Calculated properties

Compound  Symmetry  Case  Functional  Remark  Result
bare Ir(111)  -  ordered monolayer of the alkyne C6H10 (R-C≡CH → RCC* + ½ H2, R = butyl)  BEEF-vdW on rev-vdW-DF2 geometries  not checked against measurements; a thicker slab probably binds a little more strongly; a small difference, which magnifies errors  ΔE<sub>rxn</sub> per additional molecule for a coverage change from 3.93 to 4.49 nm⁻² (exothermic if negative) -0.4 eV; ΔE<sub>rxn</sub> per additional molecule for a coverage change from 4.49 to 5.24 nm⁻² (exothermic if negative) -0.8 eV
amorphous phase of In-Ga-Zn-O with 2:3:1 cation stoichiometry  -  O atom (bonded to 1 In, 3 Ga and 1 Zn at 1.95 to 2.34 Å), defect-free, quenched sample 3  HSE06 on r2SCAN geometries  such values missed their lab check; a learned potential made the glass  C_Q (e²qQ/h) of ¹⁷O 2.43 MHz
hafnium dioxide  #29  H-La pair (H<sub>i</sub>–La<sub>Hf</sub>), charge +1, spin 1/2, about C1 symmetry, nucleus: Hf with 7 O at 2.02 to 2.24 Å, 2.11 Å from the atom with the most spin  hybrid DFT (HSE06)  a lower, rearranged state exists; the electron may be partly the host's own; the isotropic part lacks core polarization  ¹⁷⁷Hf A-tensor eigenvalue of smallest magnitude -23.6 MHz; ¹⁷⁷Hf principal hyperfine coupling constant (middle by magnitude) -25.3 MHz; principal component of A(¹⁷⁷Hf) with the largest absolute value -27.3 MHz
SiO<sub>2</sub>/4H-SiC(11-20) stack  -  O atom (bonded to 3 Si at 1.82 to 1.84 Å; 0.3 Å from the defect's centre; 2.5 Å into the 4H-SiC from the interface) at a C vacancy (charge +1; spin moment 1 μB; 2.2 Å into the 4H-SiC from the interface) in a stack  PBEsol ΔSCF on HSE06 geometries  atoms' shifts narrowly missed their lab check; one small model of the interface; the mean of any spin-split line; atoms move off their sites; includes this model's interface dipole  O 1s binding energy shift relative to the average inside the defect-free amorphous SiO<sub>2</sub> 1.07 eV
interstitial H near SiO<sub>2</sub> on polar Al<sub>0.25</sub>Ga<sub>0.75</sub>N faces  -  2.6 Å into the Al0.25Ga0.75N from interface 2, the N face, (000-1), of Al0.25Ga0.75N against SiO2, bonded to 1 N at charge +1, bonded to 3 Al at charge -1  HISS  one site in one model; its depth differs with its charge; the same calculation in HSE06 missed its lab check  (+1/-1) charge transition level above the VBM of Al<sub>0.25</sub>Ga<sub>0.75</sub>N 3.55 eV
4H-carborundum  -  F-C pair (F<sub>C</sub>–C<sub>Si</sub>), 4H polytype, charge +2, Cs symmetry, atom: the defect's C, with 3 C as neighbours  DFT (r2SCAN)  -  largest wavenumber from the one-atom partial Hessian (rest of the lattice frozen) 791 cm-1; middle principal Einstein frequency of the atom with the rest of the lattice held fixed 778 cm-1; lowest vibrational wavenumber from the single-atom partial Hessian (all other atoms frozen) 514 cm-1
polar orthorhombic (Pca21) Hf<sub>0.5</sub>Zr<sub>0.5</sub>O<sub>2</sub> with Ca on 6.25% of the cation sites and compensating vacancies on 3.12% of the O sites  -  (001) film at -2% biaxial strain, one quasi-random Hf15Zr15Ca2O62 cell, uniform polarization reversal with oxygen crossing the cation planes, through Pbcm  DFT (r2SCAN)  the same calculation in r2SCAN+rVV10 missed its lab check; real films switch at far lower fields  intrinsic E<sub>c</sub> from the steepest slope of the path (forward) 20.3 MV/cm; E<sub>c</sub>,int from the path's maximum slope, backward direction 20.3 MV/cm
dissociation of adsorbed CH<sub>3</sub>CH into adsorbed CH<sub>3</sub> and CH on the Al-terminated Ni<sub>2</sub>Al<sub>3</sub>(10-11) surface  -  -  rev-vdW-DF2  not checked against measurements  energy change of the surface reaction, each species adsorbed on its own -0.99 eV
gas-phase oxidative addition WCp2 + HF → WHCp2F  -  -  r2SCAN-D4//ωB97X-D3(BJ)  the same calculation in ωB97M-V missed its lab check on activation energies; strong spin-orbit coupling is left out  ΔH‡ (298 K, triplet path, vs. separated reactants) 37.3 kJ/mol
(101)-oriented α-cristobalite SiO<sub>2</sub> with 4.9 single surface silanol groups per square nanometer  -  etch step (*CH2)SiF(CH3)2 + HF(g) + NH3(g) → *CH3 + NH3(g) + SiF2(CH3)2(g) (HF breaking the last Si-C back bond, with NH3 as the proton's relay), 1.63 nm² cell  RPBE//r2SCAN+rVV10  not checked against measurements; a proton is already shared or passed in the adsorbed state  ΔE<sub>ads</sub> of the co-adsorbed reactant pair (negative if favorable) -0.88 eV
amorphous oxide of Ga and Zn in the atomic ratio 5:1  -  Ga atom (bonded to 4 O; 2.37 Å from the defect) at two interstitial H from a split H2 (charge 0; as one H on metal and a hydroxyl; the metals nearest to either H are Ga at 1.6 Å, Ga at 2.4 Å, Ga at 2.5 Å, Zn at 2.8 Å and Ga at 3.0 Å)  DFT (r2SCAN)  such values missed their lab check; a learned potential made the glass  ⁷¹Ga quadrupolar coupling constant C_Q 11.8 MHz; asymmetry parameter of the nuclear quadrupole interaction 0.49
titanium disilicide  #70  I<sub>i</sub> diffusion, at rest I takes a site of Si and pushes that atom out, with a the shortest axis and c the longest, in the slowest direction, along [010]  r2SCAN+rVV10 + harmonic transition-state theory on rescaled r2SCAN geometries and vibrations  not checked against measurements; the small cell strains the interstitial, raising its energy; the small cell strains the saddle, raising its energy; one saddle of the network is mostly a move of host atoms, with an assumed prefactor; one hop wasn't confirmed by a DFT saddle, so a barrier may be higher; most of the impurity would be trapped at vacancies, so a measured diffusivity would be lower  log10 of the diffusion coefficient in m²/s at 100 °C -50.0; log10 of the diffusion coefficient in m²/s at 400 °C -30.9; log10 of the diffusion coefficient in m²/s at 800 °C -22.1; Arrhenius activation energy E<sub>a</sub> of diffusion at 400 °C 3.17 eV; log10 of the diffusion pre-exponential factor D<sub>0</sub> (m²/s) at 400 °C -7.2
InMe3 adsorbed on fluorinated wurtzite ZnO(0001), with 5.6 bridging F per nm²  -  coverage 0.92 per nm², intact  r2SCAN+rVV10  the slab has an unscreened polarization field; at best metastable, as a reacted form is lower in r2SCAN+rVV10; a bond of the surface opens  minimum In-Zn distance between adsorbate In and surface Zn 2.91 angstrom; minimum In-F distance between adsorbate In and surface F 2.18 angstrom; minimum C-Zn distance between adsorbate C and surface Zn 2.11 angstrom; largest change in In–C bond distance upon adsorption 0.256 angstrom; largest change in C–H bond distance upon adsorption 0.013 angstrom
the reaction CHCHCHCHC* → CHCHCH* + CHC* on Si-terminated Mo5Si3(110)  -  -  RPBE//rev-vdW-DF2  not checked against measurements  energy change of the surface reaction, each species adsorbed on its own 0.43 eV
gas-phase ligand metathesis Mo(N(CH<sub>3</sub>)<sub>2</sub>)4 + Al(CH<sub>3</sub>)<sub>3</sub> → Mo(N(CH<sub>3</sub>)<sub>2</sub>)3(CH<sub>3</sub>) + Al(N(CH<sub>3</sub>)<sub>2</sub>)(CH<sub>3</sub>)<sub>2</sub>  -  -  PBE0-D3(BJ)//ωB97X-D3(BJ)  not checked against measurements; a ground state's spin is unsure  ΔH<sub>rxn</sub> at 298 K 6.8 kJ/mol
hydrogenated amorphous Si network (H<sub>12</sub>Si<sub>108</sub>) in which 10% of the atoms are H  -  reaction Si-H + HCl → Si-Cl + H2 of one molecule with one Si-H bond, at one 1.5 Å bond picked as typical, with the attacked Si bonded to H at 1.50, Si at 2.33, Si at 2.35 and Si at 2.48 Å, and the leaving H to 1 Si  transition-state theory on r2SCAN+rVV10  not checked against measurements; a learned potential made the glass; no tunnelling or back reaction  log10 of the pre-exponential factor in s⁻¹ at 25 °C, including the zero-point contribution 13.3; lg k at 400 °C (rate constant k in s⁻¹, reactant molecule already beside the bond) 11.1; log10 of the pre-exponential factor in s⁻¹ at 400 °C, including the zero-point contribution 13.2; lg k at 900 °C (rate constant k in s⁻¹, reactant molecule already beside the bond) 12.0; log10 of the pre-exponential factor in s⁻¹ at 900 °C, including the zero-point contribution 13.2
m-zirconium oxide  -  Cl-Ca pair (Cl<sub>O</sub>–Ca<sub>Zr</sub>), charge -2, spin 1/2, on the O site with 3 Zr at a mean 2.09 Å, about C1 symmetry, nucleus: Zr with 7 O at 2.07 to 2.29 Å, 3.11 Å from the atom with the most spin  hybrid DFT (HSE06)  hardly checked against measurements for such a metal; much of the isotropic part may be the PAW potential's error; the isotropic part is numerically unsure by about 3 MHz; the orbital term is left out, and may be large; the isotropic part lacks core polarization  smallest-magnitude principal value of the ⁹¹Zr hyperfine tensor 16.8 MHz; zirconium-91 principal hyperfine coupling (intermediate in magnitude) 35.0 MHz; A(⁹¹Zr) principal value (largest in magnitude) 42.8 MHz
hafnium diboride  #191  AlB2-type structure, in shear on (10-10) along [-12-10], other stresses relaxed  RPBE  the same calculation in r2SCAN missed its lab check  ideal shear strength (first maximum of the true stress) 38.4 GPa
Sn at the Σ7 (321)[-111] symmetric tilt grain boundary in fcc Rh  -  substituting on the most open Rh site, one solute atom per 0.81 nm²  DFT (r2SCAN)  this method missed its lab check  segregation energy ΔE<sub>seg</sub> from a bulk Rh substitutional site (negative if bound) -0.28 eV
sphalerite-type cadmium(II) telluride  -  Sn replacing Cd (Sn<sub>Cd</sub>), charge 0  DFT (r2SCAN)  -  QTAIM charge of a single Te atom 3.0 Å away from the defect centre -0.62 e; mean Bader charge on 3 Te atoms at 3.1 Å from the defect centre -0.62 e; mean Bader charge on 12 Cd atoms at 4.7 Å from the defect centre 0.59 e; mean Bader charge on 4 Te atoms at 5.4 Å from the defect centre -0.60 e
alpha-aluminium oxide  -  Si-Ge pair (Si<sub>Al</sub>–Ge<sub>Al</sub>), charge -1, spin 1/2, about C3 symmetry, nucleus: O with 4 Al at 1.87 to 1.99 Å, 2.81 Å from the atom with the most spin, mean of 3 alike  r2SCAN on HSE06 geometries  this charge is never the stable one; in a test radical the isotropic part was over 25% off the all-electron value  ¹⁷O isotropic hyperfine coupling constant -58.0 MHz; electron–nuclear dipolar coupling constant T for ¹⁷O (A∥ = A<sub>iso</sub> + 2T) -6.05 MHz
a-HfO<sub>2</sub> on a-InGaZnO<sub>4</sub>  -  O vacancy with added 2 H (charge +4; 5.5 Å into the amorphous InGaZnO4 from the interface; nearest its centre are H at 1.5 Å, O at 1.9 Å and Ga at 1.9 Å) in a stack  PBEsol on HSE06 geometries  atoms' shifts narrowly missed their lab check; one small model of the interface; includes a wider rearrangement of the stack; atoms move off their sites; the passivant doesn't stay bonded at the defect  initial-state O 1s XPS shift produced by the defect at a single atomic site 1.9 Å from its center 1.05 eV; initial-state Ga 2p XPS shift produced by the defect at a single atomic site 1.9 Å from its center 0.48 eV; defect-induced chemical shift of the oxygen 1s binding energy (initial state, one atom, lower-valued of 2 environments at 2.3 Å from the defect centre) 0.31 eV; defect-induced initial-state O 1s binding-energy shift for one atom 2.3 Å from the defect center (higher-valued of 2 site types at that distance) 1.05 eV; initial-state O 1s XPS shift produced by the defect at a single atomic site 2.4 Å from its center 0.96 eV; initial-state Ga 2p XPS shift produced by the defect at a single atomic site 2.4 Å from its center 0.79 eV
gas-phase dissociative ionization e⁻ + AlCl2(SMe) → AlCl2 + SMe⁺ (rearranged) + 2 e⁻  -  -  r2SCAN-D4//ωB97X-D3(BJ)  not checked against measurements  thermochemical threshold at 0 K 11.60 eV
amorphous In-Ga-Zn oxide (In:Ga:Zn = 1:3:2)  -  Zn atom (bonded to 4 O; 3.92 Å from the defect) at an O vacancy holding two H (charge 0; as two H on metals; the missing O was bonded to 1 Ga and 3 Zn; nearest metals Zn at 1.7 Å, Zn at 2.0 Å, Ga at 2.3 Å, Zn at 2.9 Å and Ga at 3.2 Å)  HSE06 on r2SCAN geometries  such values missed their lab check; a learned potential made the glass  electric quadrupole interaction constant C_Q(⁶⁷Zn) 32.4 MHz